Simulation summary

## conversion of the ring substituent C(C)(CH$_2$) to C(C)(CH) in adsorbed cyclo[C(C(C)(CH$_2$))CHCHCCHCH], with release of H* onto Ru(10$\bar{1}$1)
optB88-vdW//rev-vdW-DF2 results
remark: not checked against measurements
reaction energy with each species adsorbed separately: 0.07 eV

## the reaction SiF* + H* → HF* + Si* on Si-terminated CoSi2(111)
r2SCAN+rVV10//rev-vdW-DF2 results
remark: not checked against measurements
reaction energy with each species adsorbed separately: 2.06 eV

## densified SiO$_2$ glass, reaction Si-O + H2O → Si-OH + H-O of one molecule with one Si-O bond, at one 1.63 Å bond picked as typical, with the attacked Si bonded to 4 O, and the leaving O to 2 Si at an angle of 131° to the bond
r2SCAN on r2SCAN+rVV10 geometries results
remark: the same calculation in r2SCAN+rVV10 missed its lab check on reaction energies; the glass is a bond-switching model; the attacked bond doesn't fully break
reaction energy relative to the gas-phase molecule and the pristine glass (negative = exothermic): 0.93 eV

## CH$_3$CCCCH$_2$* → CH$_2$CCCCH$_2$* + H* step on ruthenium/silicon-terminated CsCl-type RuSi(110)
rev-vdW-DF2 results
remark: not checked against measurements
reaction energy with each species adsorbed separately: 0.32 eV

## elementary step CH$_3$CH(CH$_3$)NCHCHNC(CH)CH$_3$* → CH$_3$C(CH)NCHCHNC(CH$_3$)CH$_3$* + H* at the Al/Ni-terminated (110) surface of NiAl
RPBE//rev-vdW-DF2 results
remark: not checked against measurements
reaction energy with each species adsorbed separately: 0.14 eV

## step in which adsorbed TiI4 and adsorbed H react to give adsorbed TiI3 and adsorbed HI on N/Ti-terminated TiN(100)
rev-vdW-DF2 results
remark: this method puts whole depositions too far uphill; an adsorbed state has a lower form, perhaps behind a barrier
reaction energy with each species adsorbed separately: -0.15 eV

## surface reaction Ta(CH$_3$C(CH$_2$)(CH$_3$)N)(ads) → Ta(ads) + CH$_3$C(CH$_2$)(CH$_3$)N(ads) on TaSi$_2$(10$\bar{1}$2) (Si termination)
rev-vdW-DF2 results
remark: this method puts whole depositions too far uphill
reaction energy with each species adsorbed separately: 0.36 eV

## the reaction MoH2Cp2* + H* → MoH2(Cp)* + CpH* on Si-terminated Mo3Si(110)
RPBE//rev-vdW-DF2 results
remark: this method puts whole depositions too far uphill
reaction energy with each species adsorbed separately: -1.51 eV